Calculated properties

Formula	Space group	System	Method	Remark	Density of states at the Fermi level [states/(eV atom)]
Al3Sc	Pm-3m	randomly placed Mo atoms on Sc sites, 5.8 per 100 lattice sites, or 23% of the Sc sites	PBEsol	-	0.41
cubic purple gold	Fm-3m	freestanding 0.48-nm-diameter nanowire oriented along the [100] direction, 6 atoms per repeat, as Al4Au2	r2SCAN	another spin state competes	0.471